{"compound": "a-InGaZnO4 model prepared by cooling at 270 K/ps", "system": "O atom (of those within 4 Å) whose 1s level changes most at an O vacancy (charge +2)", "method": "LAK on r2SCAN geometries", "remark": "such values missed their lab check; a learned potential made the glass; some sites aren't minima in HSE06; some sites include a lasting rearrangement of the glass", "size of the quadrupole coupling C_Q of ¹⁷O (mean over the 6 sites where it's bonded to 1 In and 2 Ga) [MHz]": 5.18, "size of the quadrupole coupling C_Q of ¹⁷O (mean over the 5 sites where it's bonded to 1 In, 1 Ga and 2 Zn) [MHz]": 2.91}